Simulation summary

At the mBEEF level, MgZrPd$_2$ in Cmmm, No. 65 shows a N(E) within ~0.2 eV of E$_F$ of 0.615 states/eV per atom.
At the HSE06+D3 level, C$_2$P$_2$O$_6$Te$_2$ in C2/c, No. 15 (under 6 GPa) shows a V/N of 13 Å3/atom.
According to TASK, Sb$_4$TeSe$_3$Cl$_4$ in P3m1, No. 156 (ε$_{biax}$ = -2.4% in the (0001) plane) has a reciprocal of the direction-averaged inverse hole effective mass of 1.695 m_e.
At the HSE06 level, Pt$_2$Ge$_2$TeSe in P2$_1$, No. 4 (under uniaxial strain of +2% in the [010] direction) shows a longest Te bond length in the first coordination shell of 2.655 angstrom and a mean lateral strain ε$_{lat}$ of -0.383 %.
According to PET-OMat-S (machine-learned potential), In2Al6As7Bi in P3m1 has a V/N of 26 Å3/atom.
At the vdW-DF-cx level, PtIrCu$_2$Al$_6$ in P3m1, No. 156 (remark: doubtful: it includes the strain energy of another functional's geometry) shows a formation energy from the elements of -0.5 eV atom⁻¹.
At the SCAN+rVV10 level, RbH2I in Pmmn (remark: doubtful: it relaxed to a cell whose proportions differ from the given one's by over 8%) shows a calculated direct band gap of 4.924 eV.
At the r2SCAN level, HfTa3Nb3C7 in R3m shows an a-axis lattice constant of 3.179 angstrom, a c-axis length of 54.50 angstrom, a density of 11.32 g/cm^3, an average nearest-neighbor distance of 2.236 angstrom, a shortest bond length from Ta to its first coordination sphere of 2.221 angstrom and a longest Ta bond length in the first coordination shell of 2.247 angstrom.
At the PBEsol level, ordered Hf$_{0.75}$Ti$_{0.25}$P in P3m1, No. 156 shows a N(E) within ~0.2 eV of E$_F$ of 0.278 states/eV per atom.
According to LCBOP (force field), C in Fd-3m has an energy difference ΔE with respect to the C2/m phase of -270.5 meV atom⁻¹.
According to PBEsol, Mn$_5$CoIn$_6$ in Immm, No. 71 has a density of 7.661 g/cm^3, an average nearest-neighbor distance of 2.668 angstrom, an a-axis lattice constant of 5.318 angstrom, a length of lattice vector b of 9.035 angstrom, a c-axis length of 9.226 angstrom and a mean distance d$_{avg}$ of the 6 nearest atoms from the In site of 2.708 angstrom.
At the r2SCAN level, Cd$_2$HfZrN$_4$ in Imma, No. 74 (ordering with Imma symmetry, 46% of pairs unlike) shows an energy difference ΔE with respect to the P2/m ordered configuration of 5.118 meV atom⁻¹.